Computed values

With PBEsol, we obtain for fcc Tm a net magnetization of 1.00 μB per atom. In experiments on Tm (P63/mmc), the saturation moment per atom is 7.14 μB (extrapolated to 0 K).
With LDA, we obtain for Cs2MoOF5 in I4mm a net magnetization of 0.11 μB per atom.
With PBEsol, we obtain for the (010) surface of intermetallic RuNi4 in Immm (5.3 Å thick layer) a net magnetization of 0.38 μB per atom.
Calculations on MnBe3Se4 in P-43m with HSE03 (remark: not the ground state) yield a net magnetization of 0.62 μB per atom.
With HSE06, we obtain for intermetallic URhIn in P-62m a net magnetization of 0.80 μB per atom.
With HSE06, we obtain for the (11-20) surface of intermetallic Fe5Co in P-3m1 (4.0 Å thick layer) a net magnetization of 2.75 μB per atom.
Calculations on L12 TmAl3 with HSE06 yield a net magnetization of 0.27 μB per atom.
With PBEsol, we obtain for manganese chromium tungsten boride (Mn2Cr3WB8) in C2 a net magnetization of 0.17 μB per atom.